Simulation summary

Crystal  Symmetry  System  Theory  Remark  Electron effective mass [m0]
ordered MoSe0.5S1.5  -  2D sheet, -2.4% uniaxial strain along the shortest lattice vector  DFT-PBE  -  0.60
SnWO5  Cc, #9  -  DFT (r2SCAN)  doubtful  1.41